First-principles data

At the r²SCAN level, an O atom (bonded to 2 In and 1 Zn; 1.79 Å from the defect) at interstitial H (charge +1; as a hydroxyl; nearest metals Ga at 2.3 Å, Ga at 2.6 Å, In at 2.8 Å, In at 3.1 Å and In at 3.1 Å) in a-InGaZnO4 (cooling rate 3 K/ps) (remark: not checked against measurements; a learned potential made the glass; without the cell's charged background, about 0.2 eV higher per unit of positive charge; with the core hole its sign may differ) shows an initial-state O 1s binding-energy shift (relative to its element's mean in the defect-free film) of -0.01 eV and an initial-state O 1s binding-energy shift (relative to the same atom without the defect) of 0.47 eV.